- gas-phase EI fragmentation pathway GeH2(NH2)2 + e⁻ → GeH(NH2)2 + H⁺ + 2e⁻: PBE0-D3(BJ)//ωB97X-D3(BJ) (remark: not checked against measurements) reaction threshold energy from thermochemistry at 0 K 16.92 eV
- Mo in place of one Al atom in the top plane of the Al/Rh-terminated RhAl(110) surface: r²SCAN+rVV10 on rescaled rev-vdW-DF2 geometries (remark: the same calculation in rev-vdW-DF2 missed its lab check on pure metals) substitution energy of Mo for Al relative to bulk Mo and bulk Al 3.07 eV, E_seg (vs. equivalent site 4.3 Å deep, negative when this site is preferred) -0.66 eV
- monoclinic HfO2(-111) hydroxylated to 2.3 bridged and 2.3 terminal OH groups/nm², surface O atom (bonded to 2 H and Hf; donating an H bond to O; 0.1 Å above the adsorbate-free surface's top heavy atom) beside reacted HI (split into I (on Hf) and H (on O)), areal coverage of 0.76 per square nanometer: r²SCAN on r²SCAN+rVV10 geometries (remark: other products may be lower) O Bader charge (ground state) -1.32 e, Q_Bader of O (final state, incl. core-hole charge) -1.03 e
- amorphous In2O3, O atom (neighbours In at 2.18 Å (which has 5 O), In at 2.19 Å (5 O), In at 2.21 Å (5 O), In at 2.24 Å (6 O); 2.32 Å from the defect) at interstitial H (charge -1; as H on metal; nearest metals In at 1.7 Å, In at 2.0 Å, In at 3.0 Å, In at 3.1 Å and In at 3.1 Å): DFT-r2SCAN (remark: not checked against measurements; a learned potential made the glass; usually not the lowest form at this charge; includes a lasting rearrangement of the glass; without the cell's charged background, about 0.2 eV higher per unit of positive charge; with the core hole its sign may differ) ΔEB(O 1s, initial state) with respect to the pristine-film O average -0.05 eV, initial-state ΔBE(O 1s) vs. the same atom without the defect -0.28 eV
- gas-phase reaction PCl → P + Cl: PBE0-D3(BJ) d(P-Cl) to the leaving ligand in the reactant 2.015 Å, total Wiberg-Mayer bond index to the leaving ligand 1.21, reciprocal of the compliance constant of the bond that breaks 302 N/m, Bader fragment charge of the leaving ligand before dissociation -0.58 e, ΔE_elec for dissociation into unrelaxed fragments 343 kJ mol⁻¹
- gaseous W(NO), name: nitrosyltungsten: ωB97M-V//ωB97X-D3(BJ) (remark: a ground state's spin is unsure; spin-contaminated) spin multiplicity of the lowest electronic state 4
- adsorbed CH3CCCCH on Mo(110): RPBE//rev-vdW-DF2 (remark: the same calculation in rev-vdW-DF2 missed its lab check on binding energies) ΔG_ads (harmonic approximation, 200 °C, 10 Pa) -2.78 eV, ΔG_ads (harmonic approximation, 300 °C, 10 Pa) -2.48 eV, ΔG_ads (harmonic approximation, 400 °C, 10 Pa) -2.18 eV
- clean NiAl(110) surface, C atom (bonded to H and 2 C; one of 4 alike) of intact adsorbed benzotriazole, areal coverage of 1.08 per square nanometer: r²SCAN ΔSCF on r²SCAN+rVV10 geometries (remark: its lab check passed, but had no case like this) binding energy of the C 1s photoemission line (zero at the Fermi level, calibrated using one measured line) 284.53 eV
- buckled-dimer Si0.5Ge0.5(100)p(2×2) surface without adsorbates, C atom (in CH3; bonded to 3 H, and to Si of the surface) of reacted AlMe3 (split into C2H6Al (on Ge and Si) and CH3 (on Si)), areal coverage of 0.82 per square nanometer: r²SCAN on r²SCAN+rVV10 geometries (remark: one random arrangement of the alloy; other products may be lower) C Bader charge (ground state) -0.69 e, Q_Bader of C (final state, incl. core-hole charge) -1.39 e, gain in QTAIM electron population of the adsorbate due to the core hole (exaggerates the charge transfer) 0.25
- SiH4 adsorbed on silicon (100)-(2×1) terminated with one F per dimer atom, non-dissociative adsorption, θ = 0.85 nm⁻²: r²SCAN+rVV10 net QTAIM charge of the adsorbate 0.04 e, vacuum-level change caused by the adsorbate -0.09 eV
- the gas-phase reaction HF + SiCl(OSiH3)3 → HCl + SiF(OSiH3)3, second reactant: a molecular model of a chloride; surface modeled: silica: transition-state theory with Eckart tunneling on ωB97M-V//ωB97X-D3(BJ) (remark: not checked against measurements) common logarithm of the limiting high-pressure reaction probability per collision at 100 °C -20.6, common logarithm of the limiting high-pressure reaction probability per collision at 200 °C -17.3, common logarithm of the limiting high-pressure reaction probability per collision at 300 °C -15.1, common logarithm of the limiting high-pressure reaction probability per collision at 400 °C -13.6
- Σ5 (210)[001] symmetric tilt grain boundary in θ-CuAl2: DFT-r2SCAN site-to-nucleus distance of the largest interstitial site 1.97 Å
- an N vacancy near the interface of Si3N4 on the polar faces of Al0.25Ga0.75N, 0.8 Å into the Al0.25Ga0.75N from interface 2, the N face, (000-1), of Al0.25Ga0.75N against Si3N4, at a site bonded to 3 Ga + 1 Si: DFT-HSE06 (remark: one site in one model; this method missed its lab check) isotropic HFCC (69Ga) of the atom with the largest spin population, charge state 0 879.0 MHz
- low-density a-InGaZnO4 model with ρ = 5.24 g·cm⁻³, O atom (bonded to 1 In and 2 Ga; 3.35 Å from the defect) at interstitial H (charge -1; as a hydroxyl; nearest metals Ga at 2.5 Å, Ga at 2.7 Å, In at 2.7 Å, Ga at 3.3 Å and Zn at 3.3 Å): HSE06 on r²SCAN geometries (remark: such values missed their lab check; a learned potential made the glass; metals trap two of the electrons, and in HSE06 such forms are almost never as stable as charge +1; includes a lasting rearrangement of the glass) electric quadrupole coupling constant C_Q of the O-17 nucleus 5.08 MHz
- cation-deficient rocksalt Al0.67Sc0.33N with 18.8% Hf and 6.25% compensating vacancies on the cation sublattice, 0 GPa, Al20Sc16Hf9N48 quasirandom supercell, single configuration: r²SCAN+rVV10 (remark: not checked against measurements) a lattice parameter 4.335 Å
- polar orthorhombic (Pca21) Hf0.5Zr0.5O2 with Gd on 12.5% of the cation sites and Nb on 12.5% of the cation sites, 0 GPa, Hf12Zr12Gd4Nb4O64 quasirandom supercell, single configuration: DFT-PBEsol mean strain-clamped static permittivity, electronic plus ionic 27.5, static relative permittivity εr along the long axis a at constant strain 23.4, static dielectric constant along b at fixed strain 30.4, static dielectric constant parallel to the polarization axis c at constant strain 28.6